Compound, Space group, System, Functional, Remark, Electron effective mass [electron masses]
trigonal MgMnO6Te, P312, at a pressure of 6 GPa, DFT-LDA, not the ground state, 0.91
trigonal As4B3Ga3P2, P3m1, -, DFT-LDA, doubtful: the gap is so narrow that the bands may be inverted, 0.27